Calculated properties

According to HISS, the (11-20) face of SrAg2Te2 (strontium silver telluride) [P-3m1, no. 164] (13.9 Å thin film) has a calculated VBM–CBM gap of 2.22 eV.